| Formula | Symmetry | measured | Method | Result |
|---|---|---|---|---|
| rhombohedral Li₄TaNb₃O₁₂ | R3 | - | r2SCAN shifted to the HSE06 gap | refractive index at long wavelengths 2.15; electronic permittivity 4.62; refractive index at 589 nm 2.21; birefringence at long wavelengths 0.075; birefringence at 589 nm 0.082; Abbe number 27 |
| rhombohedral Bi₂Sn₃Te₆ | R3̄m | - | r2SCAN+rVV10 shifted to the HSE06 gap | refractive index at long wavelengths 6.03; electronic permittivity 36.4; refractive index at 589 nm 4.22; birefringence at long wavelengths 0.291; birefringence at 589 nm 0.053; onset of direct absorption at 1 per μm 0.64 eV |
| rhombohedral K₃Y₃SnS₈ | R3̄m | - | r2SCAN+rVV10 shifted to the HSE06 gap | refractive index at long wavelengths 2.20; electronic permittivity 4.83; refractive index at 589 nm 2.32; birefringence at long wavelengths 0.156; birefringence at 589 nm 0.154; onset of direct absorption at 1 per μm 1.84 eV |
| CuNiAlF6 | P-31c | - | r2SCAN+U shifted to the HSE06 gap | refractive index at long wavelengths 1.54; electronic permittivity 2.37; refractive index at 589 nm 1.59; birefringence at long wavelengths 0.014; birefringence at 589 nm 0.011; Abbe number 8.5 |
| monoclinic ZnNiPuO₆ | C2/c | - | r2SCAN+U shifted to the HSE06 gap | refractive index at long wavelengths 2.61; electronic permittivity 6.83; refractive index at 589 nm 2.98; birefringence at long wavelengths 0.418; birefringence at 589 nm 0.579; onset of direct absorption at 1 per μm 2.23 eV |
| orthorhombic TiBrCl | Pmn2₁ | - | r2SCAN+U+rVV10 shifted to the HSE06 gap | refractive index at long wavelengths 1.94; electronic permittivity 3.74; refractive index at 589 nm 2.01; birefringence at long wavelengths 0.118; birefringence at 589 nm 0.183; onset of direct absorption at 1 per μm 2.73 eV |
| CsMgPuF6 | Imma | - | r2SCAN shifted to the HSE06 gap | refractive index at long wavelengths 1.49; electronic permittivity 2.23; refractive index at 589 nm 1.50; birefringence at long wavelengths 0.020; birefringence at 589 nm 0.024; Abbe number 74 |
| TlGaSiF6 | P3m1 | - | r2SCAN shifted to the HSE06 gap | refractive index at long wavelengths 1.66; electronic permittivity 2.77; refractive index at 589 nm 1.69; birefringence at long wavelengths 0.016; birefringence at 589 nm 0.016; Abbe number 33 |
| Eu5(BO3)3F | Pnma | - | r2SCAN shifted to the HSE06 gap | refractive index at long wavelengths 1.92; electronic permittivity 3.69; refractive index at 589 nm 2.03; birefringence at long wavelengths 0.026; birefringence at 589 nm 0.065; onset of direct absorption at 1 per μm 2.46 eV |
| monoclinic KNa₂TlCl₄ | P2/m | - | r2SCAN+rVV10 shifted to the HSE06 gap | refractive index at long wavelengths 1.74; electronic permittivity 3.04; refractive index at 589 nm 1.78; birefringence at long wavelengths 0.026; birefringence at 589 nm 0.028; Abbe number 29 |
| trigonal AcCrTeO₆ | P312 | - | r2SCAN+U shifted to the HSE06 gap | refractive index at long wavelengths 1.91; electronic permittivity 3.64; refractive index at 589 nm 1.94; birefringence at long wavelengths 0.050; birefringence at 589 nm 0.057; Abbe number 41 |
| monoclinic TiV₂O₆ | Cm | - | r2SCAN+U shifted to the HSE06 gap | refractive index at long wavelengths 2.33; electronic permittivity 5.45; refractive index at 589 nm 2.46; birefringence at long wavelengths 0.265; birefringence at 589 nm 0.321; onset of direct absorption at 1 per μm 2.64 eV |
| monoclinic CdZn₂Se₃ | Cc | - | r2SCAN+rVV10 shifted to the HSE06 gap | refractive index at long wavelengths 2.48; electronic permittivity 6.15; refractive index at 589 nm 2.78; birefringence at long wavelengths 0.012; birefringence at 589 nm 0.017; onset of direct absorption at 1 per μm 2.11 eV |
| monoclinic Ca₂Nb₃O₈ | C2/m | - | r2SCAN shifted to the HSE06 gap | refractive index at long wavelengths 2.61; electronic permittivity 6.81; refractive index at 589 nm 1.73; birefringence at long wavelengths 0.877; birefringence at 589 nm 1.646; onset of direct absorption at 1 per μm 1.38 eV |
| rhombohedral ordered Rb₀.₈Li₀.₂I | R3̄m | - | r2SCAN shifted to the HSE06 gap + SOC | refractive index at long wavelengths 1.75; electronic permittivity 3.07; refractive index at 589 nm 1.79; birefringence at long wavelengths 0.007; birefringence at 589 nm 0.007; Abbe number 25 |
| monoclinic RbTlNiBr₄ | P2₁/m | - | r2SCAN+U+rVV10 shifted to the HSE06 gap | refractive index at long wavelengths 1.90; electronic permittivity 3.62; refractive index at 589 nm 1.97; birefringence at long wavelengths 0.074; birefringence at 589 nm 0.093; Abbe number 18 |
| Ba2GaSiP | P21/m | - | r2SCAN+rVV10 shifted to the HSE06 gap | refractive index at long wavelengths 3.79; electronic permittivity 14.4; refractive index at 589 nm 3.17; birefringence at long wavelengths 1.194; birefringence at 589 nm 0.738; onset of direct absorption at 1 per μm 0.78 eV |
| Ag2TiF6 | P42/mnm | - | r2SCAN shifted to the HSE06 gap | refractive index at long wavelengths 1.65; electronic permittivity 2.72; refractive index at 589 nm 1.68; birefringence at long wavelengths 0.008; birefringence at 589 nm 0.007; Abbe number 27 |
| orthorhombic Cs₂RbInBi₂ | Ibam | - | r2SCAN+rVV10 shifted to the HSE06 gap | refractive index at long wavelengths 2.97; electronic permittivity 8.83; refractive index at 589 nm 3.11; birefringence at long wavelengths 0.215; birefringence at 589 nm 0.619; onset of direct absorption at 1 per μm 1.00 eV |
| tetragonal BiAsO₄ | I4₁/a | refractive index 2.2 (tetrarooseveltite, scheelite type, at 589 nm, mean index) | r2SCAN shifted to the HSE06 gap + SOC | refractive index at long wavelengths 2.21; electronic permittivity 4.90; refractive index at 589 nm 2.29; birefringence at long wavelengths 0.027; birefringence at 589 nm 0.029; Abbe number 20 |
| trigonal Ba₂CaO₃ | P3̄m1 | - | r2SCAN shifted to the HSE06 gap | refractive index at long wavelengths 1.91; electronic permittivity 3.66; refractive index at 589 nm 1.96; birefringence at long wavelengths 0.002; birefringence at 589 nm 0.005; Abbe number 29 |
| monoclinic RbNaPuO₃ | P2₁/m | - | r2SCAN shifted to the HSE06 gap | refractive index at long wavelengths 1.83; electronic permittivity 3.35; refractive index at 589 nm 1.88; birefringence at long wavelengths 0.177; birefringence at 589 nm 0.211; Abbe number 22 |
| C4H8N6O2 | P21/c | - | r2SCAN+rVV10 shifted to the HSE06 gap | refractive index at long wavelengths 1.74; electronic permittivity 3.02; refractive index at 589 nm 1.77; birefringence at long wavelengths 0.344; birefringence at 589 nm 0.369; Abbe number 33 |
| Si3CCl8 | P-1 | - | r2SCAN+rVV10 shifted to the HSE06 gap | refractive index at long wavelengths 1.75; electronic permittivity 3.07; refractive index at 589 nm 1.78; birefringence at long wavelengths 0.029; birefringence at 589 nm 0.030; Abbe number 46 |
| tetragonal Cs₄InBr₅ | I4 | - | r2SCAN+rVV10 shifted to the HSE06 gap | refractive index at long wavelengths 1.76; electronic permittivity 3.09; refractive index at 589 nm 1.81; birefringence at long wavelengths 0.011; birefringence at 589 nm 0.018; Abbe number 19 |
| PbEu3I8 | P3m1 | - | r2SCAN+rVV10 shifted to the HSE06 gap | refractive index at long wavelengths 2.01; electronic permittivity 4.05; refractive index at 589 nm 2.10; birefringence at long wavelengths 0.067; birefringence at 589 nm 0.102; onset of direct absorption at 1 per μm 2.79 eV |
| BaAu2GeSe2S2 | C2 | - | r2SCAN+rVV10 shifted to the HSE06 gap | refractive index at long wavelengths 2.64; electronic permittivity 6.97; refractive index at 589 nm 2.91; birefringence at long wavelengths 0.190; birefringence at 589 nm 0.263; onset of direct absorption at 1 per μm 2.43 eV |
| monoclinic HoI₂Cl | C2/m | - | r2SCAN+rVV10 shifted to the HSE06 gap | refractive index at long wavelengths 1.96; electronic permittivity 3.83; refractive index at 589 nm 2.02; birefringence at long wavelengths 0.097; birefringence at 589 nm 0.117; Abbe number 20 |
| monoclinic Cm(NO₃)(OH)₂ | P2₁ | - | r2SCAN+rVV10 shifted to the HSE06 gap | refractive index at long wavelengths 1.80; electronic permittivity 3.23; refractive index at 589 nm 1.82; birefringence at long wavelengths 0.141; birefringence at 589 nm 0.150; Abbe number 47 |
| rhombohedral Cs₅CuBi₂ | R3̄m | - | r2SCAN shifted to the HSE06 gap + SOC | refractive index at long wavelengths 2.77; electronic permittivity 7.66; refractive index at 589 nm 3.24; birefringence at long wavelengths 0.340; birefringence at 589 nm 0.272; onset of direct absorption at 1 per μm 1.36 eV |
| orthorhombic Ba₂MgBi₂ | Cmc2₁ | - | r2SCAN shifted to the HSE06 gap + SOC | refractive index at long wavelengths 3.38; electronic permittivity 11.4; refractive index at 589 nm 3.80; birefringence at long wavelengths 0.040; birefringence at 589 nm 0.204; onset of direct absorption at 1 per μm 0.70 eV |
| monoclinic LiCrO₃F | C2/m | - | r2SCAN shifted to the HSE06 gap | refractive index at long wavelengths 1.87; electronic permittivity 3.48; refractive index at 589 nm 1.93; birefringence at long wavelengths 0.301; birefringence at 589 nm 0.342; Abbe number 19 |